Computed values

formula & symmetry & case & theory & remark & result \\
\hline
aqueous cleavage of the Si-C bond of Si(OH)3-CH2OH (a cluster model of a low-k film, as made or after a plasma) by F⁻ & - & extra explicit waters: 3, etchant: 1 M, mechanism: associative & ωB97M-V/SMD//B3LYP-D4 & this method missed its lab check; the change with temperature is unreliable & Gibbs energy of activation at 80 °C taken as the largest increase from the reactants or any preceding minimum 151.7 kJ mol⁻¹; lg(k/s⁻¹) per bond from Eyring theory at 80 °C and c(etchant) = 1 mol/L -9.6 \\
InGaZnO4 & P2/m & Sn on In's site next to a vacancy of In, Ga and Zn ordered in rows, charge -1, spin 1/2, on the In site with 6 O at a mean 2.19 Å and the In site with 6 O at a mean 2.19 Å, about C1 symmetry, nucleus: Ga with 5 O at 1.87 to 2.16 Å, 4.8 Å from the atom with the most spin & r²SCAN on HSE06 geometries & - & e²qQ/h for ⁶⁹Ga 8.02 MHz; net unpaired spin inside the atomic Voronoi polyhedron 0.000 electrons \\
the reaction Ti(CH3)* → Ti* + CH3* on Si-terminated TiSi(210) (axes b < c < a) & - & - & harmonic transition-state theory on RPBE//rev-vdW-DF2 & - & log10 of the forward rate coefficient in s⁻¹ at 200 °C 3.0; log10 of the forward rate coefficient in s⁻¹ at 300 °C 4.9; log10 of the forward rate coefficient in s⁻¹ at 400 °C 6.1; log10 of the reverse rate constant in s⁻¹ at 300 °C, per site at unit coverages 12.6 \\
Pt$_3$Ta & P2$_1$/m & r2SCAN-optimized geometry with lattice parameters a < b < c & r²SCAN+SOC & - & average Fermi velocity 3.70 ×10⁵ m/s \\